Relaxed structures from a DFT study of interstitial H in amorphous SnO2

They can include metastable forms and reference structures, such as a clean host or a free molecule. Learned potentials proposed many of the starting structures, and made any amorphous part.

A periodic cell (1 H, 104 O and 52 Sn atoms, charge -1), relaxed in HSE06:
157
Lattice="12.6788 0 0 0 12.6788 0 0 0 12.6788" pbc="T T T"
O 10.539 7.929 0.242
O 8.734 4.721 0.327
O 1.022 10.523 0.294
Sn 2.207 1.494 0.535
O 10.808 2.684 0.767
Sn 4.145 3.991 0.853
Sn 1.978 8.969 1.116
O 0.292 7.841 1.348
O 6.081 10.971 1.332
O 11.584 5.72 1.401
O 8.079 9.041 1.417
O 3.913 9.728 1.372
O 9.004 11.726 1.358
O 0.781 2.715 1.541
Sn 4.132 11.715 1.547
Sn 10.122 4.404 1.618
Sn 0.85 4.715 1.626
Sn 6.015 8.987 1.56
O 12.192 12.551 1.625
O 6.783 6.579 1.7
O 3.536 2.387 1.889
O 2.307 12.624 1.871
O 5.367 0.557 1.987
O 2.795 5.032 1.966
Sn 7.253 12.571 1.962
O 5.66 3.833 2.349
Sn 11.788 1.745 2.368
O 2.848 7.762 2.652
Sn 9.179 10.056 2.806
O 8.646 4.282 2.94
O 1.849 10.055 2.899
O 11.502 3.716 3.023
O 7.257 1.655 3.135
Sn 12.022 7.385 3.056
O 10.25 8.326 3.128
Sn 5.157 2.09 3.184
Sn 6.83 5.261 3.218
Sn 0.912 11.864 3.174
O 10.02 1.376 3.337
O 0.662 5.757 3.373
O 5.521 8.836 3.516
O 4.203 11.311 3.604
O 7.724 11.462 3.64
Sn 3.022 6.112 3.74
O 0.225 1.03 3.821
O 10.511 11.135 3.782
O 5.085 5.985 3.87
Sn 3.486 9.369 3.854
H 12.498 11.002 4.105
Sn 8.623 2.701 4.228
O 10.772 6.178 4.236
O 7.536 6.752 4.384
O 0.088 8.412 4.54
O 8.463 9.219 4.558
O 2.852 4.527 4.804
O 4.615 1.408 4.868
Sn 11.893 4.616 4.885
Sn 10.084 12.643 4.9
O 7.19 3.96 5.045
Sn 9.346 7.428 4.955
O 2.044 12.532 5.004
O 3.608 7.702 5.079
Sn 5.665 7.447 5.165
O 10.141 3.659 5.369
Sn 3.975 12.272 5.423
O 0.391 3.11 5.475
Sn 7.383 10.616 5.461
O 8.848 1.376 5.695
Sn 0.81 1.208 5.816
O 3.385 10.227 5.787
O 11.416 0.902 6.071
O 5.897 11.771 6.068
O 0.313 5.525 6.239
O 6.457 9.002 6.232
Sn 12.304 8.943 6.343
O 9.034 11.463 6.294
Sn 1.875 4.266 6.497
O 10.375 8.306 6.542
O 12.518 10.882 6.454
O 5.929 6.069 6.618
O 8.941 6.158 6.627
O 2.46 2.301 6.67
Sn 10.258 2.431 6.948
Sn 7.431 4.795 6.929
O 1.342 8.089 7.082
Sn 3.03 9.146 7.447
O 4.02 0.158 7.498
O 2.898 5.583 7.518
O 4.577 7.9 7.459
O 0.883 0.558 7.763
O 8.455 3.265 7.77
O 11.511 3.571 7.922
O 7.408 0.624 8.036
Sn 5.828 12.136 8.11
Sn 9.611 7.278 8.31
Sn 6.22 8.853 8.326
O 7.311 10.643 8.252
Sn 0.221 11.447 8.325
Sn 8.988 11.901 8.306
O 9.978 1.096 8.403
Sn 4.563 6.032 8.353
O 5.959 4.518 8.489
O 11.564 6.706 8.46
O 7.699 7.66 8.51
O 12.382 9.244 8.526
O 4.713 10.273 8.491
O 2.129 10.645 8.469
Sn 2.757 1.551 8.556
O 10.712 11.102 8.791
O 1.861 3.247 8.991
Sn 0.753 7.537 9.037
O 9.406 5.422 9.197
Sn 8.411 1.915 9.385
Sn 11.539 4.859 9.364
O 2.664 8.063 9.385
O 0.784 5.65 9.678
O 4.366 2.093 9.758
O 5.304 7.45 9.837
Sn 3.427 11.322 9.916
O 2.379 0.246 10.003
O 9.833 8.495 10.023
O 3.805 5.024 10.12
O 5.319 12.221 10.093
Sn 11.366 9.722 10.232
O 8.564 12.646 10.188
Sn 5.396 3.731 10.306
O 6.82 2.231 10.41
O 0.077 11.229 10.372
O 9.658 3.027 10.648
O 12.482 3.434 10.639
Sn 1.856 4.28 10.658
O 12.61 8.142 10.862
O 6.899 4.895 11.053
Sn 8.946 5.088 11.098
Sn 3.899 8.147 11.112
O 10.952 5.567 11.235
O 3.764 10.085 11.314
Sn 5.532 0.997 11.488
O 8.005 10.228 11.505
Sn 11.363 2.188 11.582
O 8.131 6.981 11.614
O 10.698 0.373 11.849
O 10.681 10.556 11.974
Sn 8.917 11.916 11.993
O 0.551 1.03 12.09
Sn 9 8.682 12.079
O 5.247 2.873 12.219
O 2.594 3.264 12.23
Sn 12.101 6.872 12.342
O 2.49 7.721 12.345
O 0.888 5.378 12.399
Sn 12.387 11.835 12.371
O 3.862 0.25 12.49
Sn 6.459 6.292 12.46
O 5.624 8.152 12.458
O 7.223 0.409 12.599
O 4.655 5.587 12.577

A periodic cell (1 H, 104 O and 52 Sn atoms, charge -1), relaxed in r2SCAN:
157
Lattice="12.6788 0 0 0 12.6788 0 0 0 12.6788" pbc="T T T"
O 10.522 7.812 0.128
O 8.704 4.838 0.385
O 0.794 10.538 0.467
Sn 2.176 1.474 0.568
O 10.721 2.786 0.829
Sn 4.156 3.975 0.872
O 11.812 5.42 1.079
Sn 1.812 9.007 1.191
O 8.195 8.997 1.329
O 9.068 11.869 1.301
H 10.091 7.258 1.423
O 0.187 7.786 1.37
Sn 0.953 4.721 1.53
O 3.686 9.775 1.537
O 6.084 10.87 1.54
O 0.765 2.734 1.579
Sn 4.106 11.721 1.562
O 12.109 12.652 1.602
Sn 10.088 4.673 1.744
O 6.712 6.65 1.738
Sn 6.219 8.852 1.679
O 3.518 2.376 1.926
O 2.229 12.596 1.883
O 5.385 0.529 1.986
O 2.84 5.077 2.005
Sn 7.295 12.526 2.006
Sn 11.716 1.88 2.391
O 5.64 3.841 2.378
O 10.077 6.799 2.35
Sn 9.808 10.13 2.575
O 2.633 7.818 2.755
O 8.554 4.295 2.987
O 11.399 3.836 3.141
Sn 11.962 7.26 3.114
O 1.511 10.091 3.133
Sn 0.662 11.888 3.146
O 7.225 1.626 3.177
Sn 5.152 2.067 3.202
O 9.984 1.408 3.346
Sn 6.767 5.28 3.275
O 0.638 5.753 3.384
O 5.514 8.874 3.61
O 4.135 11.35 3.609
O 8.223 11.597 3.711
O 0.178 1.049 3.816
Sn 2.943 6.127 3.823
Sn 3.414 9.431 3.823
O 11.261 11.373 3.849
O 5.014 6.05 3.885
Sn 8.58 2.699 4.254
O 7.457 6.775 4.442
O 12.092 8.715 4.411
O 8.852 9.183 4.366
O 10.836 6.339 4.649
O 4.6 1.389 4.899
O 2.851 4.516 4.873
Sn 10.122 12.636 4.861
O 1.942 12.456 5.009
O 7.106 3.925 5.092
Sn 11.844 4.607 5.05
O 3.516 7.75 5.117
Sn 9.207 7.374 5.205
Sn 5.583 7.474 5.254
Sn 7.573 10.524 5.338
O 10.05 3.693 5.429
Sn 3.941 12.256 5.427
O 0.415 3.115 5.492
O 8.844 1.34 5.71
Sn 0.794 1.202 5.831
O 3.404 10.236 5.782
O 5.979 11.635 5.979
O 11.418 0.939 6.093
O 6.786 8.874 6.226
O 0.364 5.535 6.319
O 9.181 11.384 6.278
Sn 12.125 9.042 6.358
O 12.506 10.958 6.457
O 2.511 2.252 6.635
Sn 1.9 4.24 6.606
O 5.857 6.018 6.637
O 10.188 8.401 6.74
O 8.845 6.107 6.754
O 1.239 8.133 6.924
Sn 10.221 2.398 6.959
Sn 7.346 4.725 6.987
O 4.661 7.964 7.384
Sn 2.99 9.102 7.387
O 4.059 0.129 7.471
O 2.882 5.721 7.502
O 0.881 0.601 7.803
O 8.428 3.231 7.807
O 11.51 3.603 7.829
O 7.449 0.613 7.973
Sn 5.889 12.092 8.031
Sn 6.275 8.883 8.345
O 7.388 10.625 8.275
Sn 9.04 11.905 8.283
Sn 4.554 6.069 8.389
O 11.507 6.698 8.426
Sn 9.544 7.268 8.428
O 2.148 10.647 8.421
Sn 0.242 11.474 8.354
O 10.013 1.103 8.457
Sn 2.756 1.539 8.544
O 5.912 4.486 8.521
O 12.374 9.253 8.506
O 4.753 10.274 8.468
O 7.608 7.555 8.677
O 10.767 11.144 8.844
O 1.891 3.313 8.872
Sn 0.725 7.491 8.906
O 9.36 5.38 9.221
Sn 11.523 4.834 9.324
O 2.639 8.054 9.292
Sn 8.402 1.905 9.412
O 0.769 5.623 9.585
O 4.292 2.103 9.826
O 5.228 7.462 9.874
Sn 3.462 11.316 9.868
O 2.364 0.225 9.988
O 9.813 8.533 10.046
O 5.332 12.229 10.039
O 3.785 5.026 10.13
Sn 11.397 9.709 10.249
O 8.514 12.646 10.158
O 6.78 2.21 10.396
Sn 5.376 3.728 10.352
O 0.141 11.192 10.419
O 12.499 3.403 10.596
Sn 1.86 4.28 10.631
O 9.628 3.044 10.691
O 12.64 8.12 10.799
O 6.88 4.886 11.083
Sn 8.94 5.087 11.142
O 10.973 5.558 11.172
Sn 3.839 8.169 11.174
O 3.708 10.118 11.338
Sn 5.502 0.968 11.487
O 7.939 10.262 11.454
O 8.086 7.013 11.571
Sn 11.334 2.268 11.667
O 10.673 0.413 11.787
O 10.633 10.546 11.966
Sn 8.869 11.941 11.961
O 0.531 1.067 12.082
Sn 8.959 8.725 12.057
O 5.261 2.853 12.261
O 2.586 3.238 12.252
O 1.117 5.424 12.261
Sn 12.192 6.811 12.252
Sn 12.316 11.898 12.348
Sn 6.428 6.333 12.449
O 2.377 7.806 12.381
O 3.834 0.22 12.496
O 5.543 8.188 12.535
O 7.146 0.348 12.603
O 4.629 5.588 12.58

A periodic cell (1 H, 104 O and 52 Sn atoms, charge -1), relaxed in HSE06:
157
Lattice="12.6788 0 0 0 12.6788 0 0 0 12.6788" pbc="T T T"
O 10.512 7.828 0.137
O 8.741 4.827 0.383
O 0.807 10.546 0.422
Sn 2.176 1.481 0.583
O 10.736 2.776 0.847
Sn 4.17 3.954 0.875
O 11.819 5.39 1.051
Sn 1.793 9.023 1.176
O 8.161 8.987 1.31
O 9.044 11.894 1.288
H 10.119 7.257 1.426
O 0.172 7.8 1.372
Sn 0.964 4.723 1.508
O 3.647 9.797 1.531
O 6.05 10.863 1.512
O 0.776 2.743 1.604
Sn 4.09 11.726 1.566
O 12.125 12.654 1.614
Sn 10.105 4.667 1.747
O 6.72 6.622 1.727
Sn 6.204 8.856 1.654
O 3.54 2.368 1.927
O 2.227 12.608 1.891
O 5.383 0.504 2.021
O 2.849 5.074 1.983
Sn 7.273 12.499 1.991
O 10.122 6.787 2.341
Sn 11.731 1.878 2.399
O 5.652 3.822 2.389
Sn 9.775 10.141 2.605
O 2.603 7.835 2.749
O 8.564 4.276 2.981
O 11.394 3.832 3.143
Sn 11.98 7.257 3.125
O 1.499 10.113 3.127
O 7.234 1.605 3.182
Sn 5.167 2.054 3.206
Sn 0.664 11.903 3.159
Sn 6.789 5.27 3.259
O 0.641 5.755 3.342
O 10.011 1.408 3.372
O 5.483 8.835 3.552
O 4.121 11.334 3.614
O 8.165 11.526 3.667
O 0.168 1.045 3.836
Sn 2.976 6.14 3.766
Sn 3.402 9.429 3.808
O 5.036 6.029 3.869
O 11.276 11.395 3.876
Sn 8.587 2.685 4.249
O 7.471 6.757 4.441
O 12.114 8.681 4.44
O 8.848 9.165 4.434
O 10.827 6.327 4.643
O 2.858 4.545 4.819
O 4.578 1.377 4.881
Sn 10.188 12.665 4.899
Sn 11.834 4.593 5.034
O 1.948 12.483 5.022
O 7.13 3.924 5.094
O 3.541 7.737 5.076
Sn 9.215 7.355 5.225
Sn 5.589 7.459 5.217
Sn 7.58 10.537 5.349
O 10.059 3.687 5.432
Sn 3.937 12.244 5.424
O 0.432 3.12 5.46
O 8.874 1.348 5.71
O 3.375 10.219 5.773
Sn 0.812 1.222 5.851
O 5.979 11.645 5.967
O 11.443 0.978 6.129
O 6.712 8.902 6.188
O 0.358 5.524 6.277
O 9.178 11.421 6.264
Sn 12.129 9.019 6.378
Sn 1.909 4.267 6.523
O 12.503 10.928 6.478
O 5.866 6.041 6.639
O 2.488 2.3 6.685
O 8.825 6.115 6.773
O 10.213 8.366 6.755
Sn 10.211 2.423 6.978
Sn 7.337 4.729 6.979
O 1.228 8.123 6.96
O 4.624 7.954 7.393
Sn 2.972 9.094 7.386
O 4.06 0.134 7.456
O 2.905 5.646 7.509
O 0.91 0.573 7.796
O 8.416 3.24 7.811
O 11.489 3.618 7.857
O 7.447 0.613 7.986
Sn 5.887 12.104 8.008
O 7.383 10.636 8.224
Sn 6.258 8.892 8.287
Sn 9.031 11.913 8.282
O 9.992 1.112 8.449
Sn 4.552 6.066 8.395
Sn 9.546 7.268 8.449
O 4.764 10.282 8.439
O 2.152 10.63 8.423
Sn 0.25 11.462 8.354
O 5.921 4.51 8.526
O 11.51 6.699 8.452
O 12.371 9.254 8.528
Sn 2.758 1.548 8.574
O 7.623 7.626 8.663
O 10.746 11.133 8.825
O 1.861 3.253 8.989
Sn 0.709 7.506 8.955
O 9.359 5.394 9.237
Sn 11.533 4.845 9.346
O 2.622 8.051 9.301
Sn 8.397 1.907 9.414
O 0.776 5.625 9.591
O 4.329 2.095 9.804
Sn 3.486 11.307 9.835
O 5.206 7.456 9.862
O 2.398 0.205 9.982
O 5.336 12.235 10.014
O 3.793 5.009 10.131
O 9.824 8.527 10.062
O 8.536 12.652 10.16
Sn 5.383 3.727 10.348
Sn 11.381 9.73 10.254
O 6.786 2.212 10.4
O 0.111 11.219 10.399
O 12.46 3.437 10.648
O 9.612 3.043 10.698
Sn 1.863 4.292 10.659
O 12.62 8.132 10.822
O 6.885 4.876 11.1
Sn 8.939 5.085 11.146
O 10.96 5.593 11.167
Sn 3.837 8.176 11.158
O 3.746 10.114 11.293
Sn 5.493 0.964 11.467
O 7.976 10.263 11.451
O 8.078 7.003 11.583
Sn 11.311 2.275 11.679
O 10.675 0.426 11.803
O 10.651 10.576 11.963
Sn 8.869 11.947 11.961
O 0.535 1.071 12.105
Sn 8.947 8.71 12.062
O 5.243 2.84 12.239
O 2.573 3.251 12.286
O 1.121 5.452 12.262
Sn 12.171 6.819 12.264
Sn 12.318 11.911 12.349
O 2.39 7.837 12.377
O 3.841 0.238 12.517
Sn 6.422 6.323 12.452
O 5.525 8.163 12.541
O 7.116 0.328 12.587
O 4.645 5.557 12.588

A periodic cell (104 O and 52 Sn atoms), relaxed in r2SCAN:
156
Lattice="12.6788 0 0 0 12.6788 0 0 0 12.6788" pbc="T T T"
O 10.611 7.926 0.185
O 8.785 4.918 0.481
Sn 2.188 1.512 0.556
Sn 4.161 4.025 0.817
O 0.586 10.662 0.811
O 10.826 2.92 0.874
O 11.817 5.622 1.325
Sn 1.778 9.017 1.316
O 9.015 11.837 1.317
O 6.05 10.905 1.431
O 12.011 0.134 1.48
O 6.692 6.797 1.466
O 0.179 7.848 1.473
O 8.29 9.074 1.454
O 3.619 9.841 1.522
Sn 0.946 4.713 1.607
Sn 6.192 8.888 1.612
Sn 4.092 11.764 1.558
O 0.817 2.712 1.709
O 5.337 0.603 1.948
O 3.527 2.435 1.907
Sn 10.093 4.789 1.905
O 2.207 12.645 1.873
Sn 7.211 12.59 1.947
O 2.857 5.098 1.97
O 5.674 3.883 2.278
Sn 11.73 1.951 2.458
Sn 9.286 10.279 2.715
Sn 0.551 11.738 2.73
O 2.725 7.862 2.843
Sn 6.798 5.423 2.936
O 10.005 6.74 2.912
O 8.489 4.279 3.013
O 7.219 1.636 3.122
Sn 5.148 2.154 3.19
O 11.453 3.882 3.233
Sn 12.004 7.125 3.181
O 1.526 10.086 3.221
O 9.98 1.428 3.328
O 0.832 5.778 3.428
O 5.527 8.861 3.536
O 10.886 11.188 3.509
O 4.214 11.395 3.594
O 7.904 11.493 3.645
O 5.059 6.097 3.726
Sn 2.983 6.102 3.796
Sn 3.504 9.489 3.842
O 12.525 0.595 3.911
Sn 8.515 2.671 4.284
O 7.5 6.721 4.327
O 11.934 8.755 4.293
O 8.823 9.168 4.375
Sn 10.41 0.022 4.804
O 4.719 1.452 4.907
O 3.094 4.492 4.86
Sn 9.372 7.216 4.96
O 2.1 12.577 4.992
O 11.226 6.35 5.054
Sn 5.693 7.409 5.139
O 0.552 3.009 5.219
O 7.068 3.783 5.186
O 3.632 7.763 5.249
Sn 11.882 4.479 5.346
O 10.004 3.676 5.414
Sn 4.024 12.325 5.428
Sn 7.647 10.594 5.48
O 8.93 1.271 5.675
Sn 0.859 1.151 5.821
O 3.49 10.253 5.764
O 6.042 11.735 5.986
O 6.711 8.91 6.127
O 11.479 0.991 6.201
O 9.393 11.436 6.158
Sn 12.062 9.012 6.257
O 12.502 10.929 6.361
O 0.578 5.354 6.456
Sn 2.141 4.184 6.578
O 5.886 6.077 6.633
O 10.136 8.397 6.648
O 2.583 2.222 6.665
O 8.819 6.128 6.673
O 1.169 8.052 6.825
Sn 7.337 4.71 6.942
Sn 10.139 2.406 6.97
Sn 2.985 8.897 7.166
O 4.123 0.14 7.512
O 2.997 5.723 7.494
O 11.439 3.749 7.658
O 4.699 7.986 7.68
O 0.963 0.516 7.778
O 7.572 0.662 7.941
O 8.438 3.252 7.871
O 7.613 10.655 7.941
Sn 5.994 12.19 8.023
Sn 6.41 8.977 8.168
Sn 9.204 11.978 8.195
Sn 9.52 7.267 8.334
O 2.255 10.496 8.284
Sn 0.354 11.37 8.282
O 11.496 6.695 8.368
O 12.409 9.251 8.447
O 5.008 10.38 8.422
O 10.096 1.173 8.532
O 5.935 4.497 8.518
Sn 4.601 6.075 8.483
Sn 2.776 1.498 8.575
O 7.576 7.581 8.726
O 10.894 11.194 8.811
O 1.89 3.249 8.894
Sn 0.697 7.449 8.858
Sn 11.486 4.853 9.317
O 9.374 5.431 9.27
O 2.606 7.942 9.283
Sn 8.441 1.908 9.47
O 0.741 5.601 9.594
Sn 3.571 11.259 9.686
O 2.407 0.104 9.936
O 4.313 2.051 9.853
O 9.813 8.572 9.974
O 5.418 12.221 10.045
O 3.764 4.916 10.12
O 8.537 12.571 10.099
O 5.171 7.223 10.21
Sn 11.428 9.697 10.202
Sn 5.402 3.698 10.333
O 6.785 2.179 10.389
O 0.218 11.123 10.436
O 12.436 3.372 10.502
Sn 1.822 4.249 10.619
O 9.591 3.09 10.749
O 12.619 8.092 10.759
O 6.888 4.893 11.095
Sn 8.944 5.144 11.228
O 10.991 5.56 11.238
Sn 3.645 8.187 11.155
O 3.582 10.127 11.228
Sn 5.465 0.969 11.47
O 8.084 7.066 11.561
O 7.934 10.21 11.564
Sn 11.297 2.344 11.709
O 10.629 0.48 11.757
O 10.642 10.609 11.901
Sn 8.865 11.927 11.933
O 0.554 1.116 12.034
Sn 9.064 8.708 12.042
Sn 6.21 6.561 12.06
O 5.257 2.865 12.241
O 2.56 3.255 12.248
Sn 12.292 11.971 12.248
O 1.01 5.36 12.315
Sn 12.2 6.856 12.311
O 2.215 7.877 12.425
O 3.809 0.244 12.493
O 5.432 8.391 12.498
O 7.172 0.374 12.571
O 4.543 5.683 12.573
